DFT results

Formula	Space group	Method	Result
Zr4W3	P6/mmm	DFT-r2SCAN	absorptive part of the interband relative permittivity at 0.5 eV 72; absorptive part of the interband relative permittivity at 0.75 eV 47; absorptive part of the interband relative permittivity at 1 eV 45; absorptive part of the interband relative permittivity at 1.25 eV 49; absorptive part of the interband relative permittivity at 1.5 eV 38; absorptive part of the interband relative permittivity at 2 eV 31
Zr6PtGe2	P-62m	DFT-r2SCAN	lightness (L*) 79; a* -1; b* value 4; C* (CIELAB color) 4
Nb7As4	C2/m	DFT-r2SCAN	elastic constant C44 111 GPa; elastic constant C55 98.5 GPa; elastic constant C66 112 GPa; elastic constant C15 -0.7 GPa; elastic constant C25 8.9 GPa; elastic constant C35 5.1 GPa
VCr2Pd8	C2/m	DFT-r2SCAN	volume per atom 15 A^3/atom
Mg4Zn2In	R-3m	DFT-r2SCAN	wavelength of the dip in R(λ) 460 nm; reflectance R(λ_dip) 78 %
CsCrO3F	Cc	DFT-r2SCAN	energy separation between the two highest valence bands 0.00 eV
Sc2PdIn8	P4/mmm	DFT-r2SCAN	lightness (L*) 84; a* 1; b* value 3; C* (CIELAB color) 3
SrNiOS	P4/nmm	DFT-r2SCAN	nickel 3d occupation number per atom 8.3; Ni 3d-band center vs. VBM (occupied states) -2.44 eV; oxygen 2p occupation number per atom 5.2; O 2p-band center vs. VBM (occupied states) -3.64 eV; sulfur 3p occupation number per atom 5.3; S 3p-band center vs. VBM (occupied states) -2.35 eV
NaNiGaF6	P42nm	r2SCAN+U shifted to the HSE06 gap	long-wavelength refractive index 1.46; electronic contribution to the dielectric constant 2.13; n at 589 nm 1.47; Δn(λ → ∞) 0.021; birefringence at 589 nm 0.022; V_d 82
Sc3Hf2Co2	C2/m	DFT-r2SCAN	G 41.2 GPa; Young's modulus (Y) 107 GPa; Poisson's ratio ν 0.30; ρ_calc 7.53 g/cm³; bulk modulus (K) 86.7 GPa; universal anisotropy index A^U 0.16
Zr4GeC2Bi	P-6m2	DFT-r2SCAN	PDOS(E_F) of zirconium 4d orbitals per eV per atom of Zr 0.60; PDOS(E_F) of germanium 4s orbitals per eV per atom of Ge 0.024; PDOS(E_F) of germanium 4p orbitals per eV per atom of Ge 0.40; PDOS(E_F) of carbon 2p orbitals per eV per atom of C 0.071; PDOS(E_F) of bismuth 6s orbitals per eV per atom of Bi 0.039; PDOS(E_F) of bismuth 6p orbitals per eV per atom of Bi 0.42
CoGaSn	I4/mmm	DFT-r2SCAN	tin 5s occupation number per atom 1.4; occupied Sn 5s band centre relative to E_F -7.35 eV; tin 5p occupation number per atom 2.5; occupied Sn 5p band centre relative to E_F -3.78 eV